crystal, case, theory, remark, mean nearest-neighbor separation [Å], thickness between the outermost atoms [Å], shortest Cl–neighbor distance in the first coordination shell [Å], distance from Cl to its farthest first-shell neighbor [Å], lateral strain ε_lat (in-plane) [%]
Cl6CrV, "free-standing 2D crystal, in-plane uniaxial ε = -0.5%, ⊥ shortest lattice translation", PBEsol, "doubtful: the cells may differ in a second way, such as a distortion that only some of them made, so their differences needn't come from the stated change", 2.323, 2.705, 2.320, 2.366, 0.553